When Li on Ga's site next to interstitial F in wurtzite GaN [P63mc] (charge -2, spin 1/2, about Cs symmetry, nucleus: Ga with 4 N at 1.95 to 1.97 Å, 2.66 Å from the atom with the most spin) is calculated with HSE06 (remark: the isotropic part lacks core polarization), the ⁶⁹Ga A-tensor eigenvalue of least magnitude is -29.9 MHz, the intermediate-magnitude principal value of the ⁶⁹Ga hyperfine tensor is -32.0 MHz and the gallium-69 hyperfine parameter along the principal axis of strongest coupling is -32.9 MHz.